When LaScAgGa (F-43m, no. 216) is calculated with r2SCAN meta-GGA, the N(E) within ~0.2 eV of EF is 0.841 states/eV per atom and the mean Fermi velocity ⟨vF⟩ is 2.369 10⁵ m/s.

When Y6Bi3TeSe2(0 1 0) surface (C2/m, no. 12) (19.2 Å film) is calculated with r2SCAN meta-GGA, the N(E) within ~0.2 eV of EF is 0.470 states/eV per atom.

When Pd4AuSn(1 0 0) surface (C2/m, no. 12) (8.4 Å film) is calculated with r2SCAN+SOC, the N(E) within ~0.2 eV of EF is 0.399 states/eV per atom.

When ScHf2N3(10-10) surface (P-3m1, no. 164) (11.0 Å film) is calculated with r2SCAN meta-GGA, the N(E) within ~0.2 eV of EF is 0.260 states/eV per atom.

When TaW2Mo(1 1 0) surface (P4mm, no. 99) (9.0 Å film) is calculated with WC, the N(E) within ~0.2 eV of EF is 0.696 states/eV per atom.

When the (100) surface of TiCoGe2 (P4/nmm) (7.4 Å film) is calculated with HSE06 hybrid DFT, the N(E) within ~0.2 eV of EF is 0.370 states/eV per atom.

We ran DFT-LDA on Sc2SbS (R-3m, no. 166) and found that its N(E) within ~0.2 eV of EF is 0.495 states/eV per atom and its mean Fermi velocity ⟨vF⟩ is 4.517 10⁵ m/s.

When the (11-20) surface of Zr4Sb2AsP (P-3m1) (3.8 Å film) is calculated with vdW-DF-C09, the N(E) within ~0.2 eV of EF is 0.573 states/eV per atom.

When Ca2Ni(0 0 1) surface (Cmcm, no. 63) (7.9 Å film) is calculated with DFT-LDA, the N(E) within ~0.2 eV of EF is 0.841 states/eV per atom.

We ran HSE06 hybrid DFT on HfTa2NbC4(11-20) surface (R3m, no. 160) (6.3 Å film) and found that its N(E) within ~0.2 eV of EF is 0.298 states/eV per atom.

When a slab model of the (100) surface of Y2HfGa2 (about 14 Å thick (on the ordered crystal's own axes)) is calculated with r2SCAN meta-GGA, the N(E) within ~0.2 eV of EF is 0.959 states/eV per atom.

We ran vdW-DF2 on MoGeO2(11-20) surface (R-3m, no. 166) (8.4 Å film) and found that its N(E) within ~0.2 eV of EF is 0.306 states/eV per atom.

When Sr2PtIn6(10-10) surface (P-3m1, no. 164) (5.7 Å film) is calculated with DFT (PBEsol) (remark: doubtful), the N(E) within ~0.2 eV of EF is 0.480 states/eV per atom.

We ran r2SCAN meta-GGA on Heusler MgNi2In(1 1 0) surface (Fm-3m, no. 225) (8.6 Å film) and found that its N(E) within ~0.2 eV of EF is 0.483 states/eV per atom.

When ScAlGe(1 0 0) surface (C2/m, no. 12) (8.2 Å film) is calculated with DFT (PBEsol), the N(E) within ~0.2 eV of EF is 0.521 states/eV per atom.

When Be6NiZn (R-3m) is calculated with SG4, the N(E) within ~0.2 eV of EF is 0.195 states/eV per atom.

When rock-salt GaTe(1 1 0) surface (10.2 Å film) is calculated with DFT-LDA, the N(E) within ~0.2 eV of EF is 0.455 states/eV per atom.

We ran DFT (PBEsol) on Mg2LaPt2(1 0 0) surface (I4/mmm, no. 139) (6.1 Å film) (remark: doubtful) and found that its N(E) within ~0.2 eV of EF is 0.323 states/eV per atom.

We ran HSEsol on a (110) film of YZrZn2 (about 7 Å thick (on the ordered crystal's own axes), with La for the outermost Y) and found that its N(E) within ~0.2 eV of EF is 0.723 states/eV per atom.

When a slab model of the (101) surface of PtSi (about 8 Å thick, with Ni for the outermost Pt) is calculated with r2SCAN meta-GGA, the N(E) within ~0.2 eV of EF is 0.273 states/eV per atom.

We ran BEEF-vdW on a slab model of the (001) surface of Au5Zn2Ga2 (about 10 Å thick (on the ordered crystal's own axes), with Pt for the outermost Au) and found that its N(E) within ~0.2 eV of EF is 0.254 states/eV per atom.

We ran DFT (PBEsol) on Ti2Se(1 0 0) surface (C2/m, no. 12) (20.6 Å film) and found that its N(E) within ~0.2 eV of EF is 1.071 states/eV per atom.

We ran HSE06 hybrid DFT on AgSnBi(11-20) surface (R-3m, no. 166) (9.0 Å film) and found that its N(E) within ~0.2 eV of EF is 0.349 states/eV per atom.

When Ba3Ge4(0 1 0) surface (Immm, no. 71) (10.0 Å film) is calculated with DFT (PBEsol), the N(E) within ~0.2 eV of EF is 0.560 states/eV per atom.

When the (101) surface of Hf2PdH2 (I4/mmm) (6.1 Å film) is calculated with HSE06 hybrid DFT, the N(E) within ~0.2 eV of EF is 0.406 states/eV per atom.

We ran HSE06 hybrid DFT on RuSn2(1 0 0) surface (I4/mcm, no. 140) (12.7 Å film) and found that its N(E) within ~0.2 eV of EF is 0.517 states/eV per atom.

When Ba2Au2Sn(0 1 0) surface (Immm, no. 71) (12.8 Å film) is calculated with BEEF-vdW, the N(E) within ~0.2 eV of EF is 0.391 states/eV per atom.

We ran r2SCAN meta-GGA on the (10-10) surface of Ta2NbC3 (P-3m1) (10.9 Å film) and found that its N(E) within ~0.2 eV of EF is 0.356 states/eV per atom.

When Ba4PdCuZn2 (P-6m2) is calculated with vdW-DF3-opt1, the N(E) within ~0.2 eV of EF is 0.832 states/eV per atom.

We ran WC on MgB(11-20) surface (R-3m, no. 166) (6.2 Å film) (remark: doubtful) and found that its N(E) within ~0.2 eV of EF is 0.340 states/eV per atom.

We ran N12 on Nb3CN2(10-10) surface (P-62m, no. 189) (17.8 Å film) and found that its N(E) within ~0.2 eV of EF is 0.511 states/eV per atom.

We ran HSE06 hybrid DFT on Ba4Sr4Ca5(1 0 1) surface (I4/m, no. 87) (16.5 Å film) and found that its N(E) within ~0.2 eV of EF is 1.156 states/eV per atom.